First-principles data

## AlAsB3N3 [No. 6]
LAK results
remark: doubtful: it includes the strain energy of another functional's geometry
formation energy per atom: -0.6 eV per atom

## K2LaNb5O15 [No. 127], -3.6% biaxial strain in the (001) plane, other dimensions held
GGA-PBEsol results
electron effective mass: 0.72 m0